Calculated properties

Crystal & Space group & System & Method & Remark & Result \\
\hline
anatase-phase TiO2 with 1 Ti replaced by Al and 1 O replaced by Cl in a cell of 16 formula units & - & lowest arrangement found, stress-free, space group P1 & DD-PBE0 on r2SCAN+rVV10 geometries & not checked against measurements & calculated band-gap energy 3.52 eV \\
InGaZnO4 & P2/m & vacancy of O, with its cations ordered, on the O site with 3 In + 1 Zn neighbours at a mean 2.12 Å, net spin 1 μB at charge +1 and 0 μB at charge 0, in a metastable form at charge 0 & DFT-r2SCAN & one charge is never the lowest (negative U) & mass-weighted displacement ΔQ between charge states +1 and 0 6.02 amu^½ Å; maximum displacement of any atom between the q = +1 and q = 0 geometries 0.64 angstrom \\
the reaction AlCl3I* → AlCl2I* + Cl* on Al-terminated θ-CuAl2(001) & - & - & harmonic transition-state theory on RPBE//rev-vdW-DF2 & - & base-10 logarithm of the forward reaction rate constant in s⁻¹ at 200 °C 10.9; base-10 logarithm of the forward reaction rate constant in s⁻¹ at 300 °C 11.2; base-10 logarithm of the forward reaction rate constant in s⁻¹ at 400 °C 11.5; lg(k_rev/s⁻¹) at 300 °C, site-normalised, unit coverages 7.8 \\
gas-phase reaction InCp → In + Cp & - & - & r2SCAN-D4//PBE0-D3(BJ) & not checked against measurements; spin-orbit coupling is treated only roughly & bond dissociation enthalpy at 298 K 303.6 kJ/mol \\
H2 adsorbate on the Al3Sc(111) slab with mixed Al–Sc termination and a pre-existing H adlayer of 10.3 atoms/nm² & - & 1.16 nm² cell & rev-vdW-DF2 & this method missed its lab check on clean surfaces & surface binding energy of the adsorbate, E_b (negative if bound) -0.13 eV; adsorption energy relative to that on the clean surface (positive = destabilized) 0.15 eV \\
Ru(Me-amd) adsorbed on Al-terminated RuAl(100) & - & Me-amd: N,N'-dimethylacetamidinate & rev-vdW-DF2 & - & net atoms-in-molecules (AIM) charge of the adsorbate -2.23 e; ΔΦ_ads at an area of 1.07 nm² per adsorbate -0.47 eV; highest harmonic vibrational frequency of the adsorbate 3061 cm^-1 \\
α-Al2O3(0001), hydroxylated, 15.3 bridging OH groups/nm² & - & reaction O-H* + Ti(OiPr)4 → O-Ti(OiPr)3* + iPrOH (first ligand exchange), 1.37 nm² cell & r2SCAN+rVV10 & - & difference in zero-point energy between the transition state and the adsorbed state -0.12 eV; difference in zero-point energy between the transition state and the separated reactants -0.13 eV; zero-point energy correction to the adsorption energy before reaction -0.01 eV; zero-point correction to ΔE_rxn, from the separated reactants to the separated products -0.01 eV \\
the reaction SiF3N(CH3)2* → SiF2N(CH3)2* + F* on Ni/Si-terminated NiSi(111) & - & - & harmonic transition-state theory on optB88-vdW//rev-vdW-DF2 & the same calculation in rev-vdW-DF2 missed its lab check on barriers; the saddle is mainly another motion than the bond's breaking & base-10 logarithm of the forward reaction rate constant in s⁻¹ at 200 °C 6.5; base-10 logarithm of the forward reaction rate constant in s⁻¹ at 300 °C 7.4; base-10 logarithm of the forward reaction rate constant in s⁻¹ at 400 °C 8.1; lg(k_rev/s⁻¹) at 300 °C, site-normalised, unit coverages -3.2; log10 of the reactive sticking coefficient at 300 °C -4.9 \\
α-cristobalite SiO2(101) with 4.9 single silanols per nm² & - & band of the Hf-N stretch of N bonded to two C and Hf (mixed with the rock of CH3 bonded to N; one mode per cell) at the reacting site after the step O-Hf(C5H5)(NMe2)2* → O-HfH(C5H5)(NMe2)* + MeN=CH2 (earlier: HfCp(NMe2)3 binds at O-H and loses NMe2 as HNMe2), 1.6 nm² cell & r2SCAN+rVV10 & not checked against measurements; the product may have lower forms & absolute IR intensity A per cell (E-field perpendicular to the surface) 2.1 km/mol \\
Bi-doped polar orthorhombic Hf0.5Zr0.5O2 (Pca2₁) with Bi on 12.5% of cation sites and charge-compensating vacancies on 3.12% of O sites & - & stress-free, one quasi-random Hf14Zr14Bi4O62 cell, uniform polarization reversal through the tetragonal structure & r2SCAN+rVV10 & not checked against measurements & ferroelectric switching barrier 54.0 meV per formula unit; ΔE between final and initial polarization states, E_final − E_initial, with dopants kept on their original sites 32.8 meV per formula unit; spontaneous polarization P_s (half the switched charge along c) 40.3 μC cm⁻² \\
LuNiBC & P4/nmm & r2SCAN structure & PBEsol + Boltzmann transport with a constant relaxation time & the same calculation in r2SCAN missed its lab check on Hall coefficients for a constant mean free path; a component's sign depends on the scattering that is assumed & ordinary R_H (B ∥ a, B → 0, 295 K) -5.75 ×10⁻¹⁰ m³/C; ordinary Hall coefficient R_0 in the low-field limit (T = 295 K, H ∥ c, negative for electrons) -1.22 ×10⁻¹⁰ m³/C; orientationally averaged weak-field ordinary Hall coefficient at 295 K -4.24 ×10⁻¹⁰ m³/C \\
freestanding HfO2 membrane with (100) faces and 2 cation layers, derived from the polar oIII polymorph (Pca2_1) & - & polar axis c, with 2 H2O taken up on each face per 25 Å² cell & one-shot HSE06 on r2SCAN+rVV10 orbitals and geometries & not checked against measurements & energy measured from the monoclinic (P21/c) bulk and a reservoir of free H2O at 0 K 91.4 meV per cation; ΔE_bulk of the parent phase relative to the m-phase (P21/c) 71.9 meV per cation \\
extra Li atom in amorphous SiO2 with one OH group per six Si & - & charge +1, mean over cells & DFT-r2SCAN & not checked against measurements; the glass is a bond-switching model & barrier for 10 Å migration out of its deepest site 0.78 eV \\
O adsorbed on the clean m-WO3(001) surface & - & coverage 0.92 per nm² & r2SCAN+rVV10 & - & deformation energy of the substrate 1.61 eV; interaction energy of the deformed adsorbate and surface -3.49 eV; E_c^nl contribution to E_ads -0.12 eV; ΔE_ZPE on adsorption 0.09 eV; highest harmonic wavenumber of the adsorbate 978 cm^-1 \\
rutile SnO2 & P42/mnm & C-for-Sn substitution (C_Sn) & DFT-HSE06 & - & highest stable charge q 1 e; lowest charge state that is stable 0.00 e \\
the gas-phase addition MoO2F2 + SiH4 → Mo(SiH3O)(OH)F2 & - & - & CCSD(T)//ωB97X-D3(BJ) & not checked against measurements; its basis overbinds saddles with such heavy atoms, so the barrier is probably too low & enthalpy barrier at 298 K with respect to the free reactants on the singlet potential energy surface 160.6 kJ/mol \\